{"compound": "CaMg2Pd2Ge2", "space_group": "#166", "method": "r2SCAN meta-GGA", "formation energy [eV/atom]": -0.59}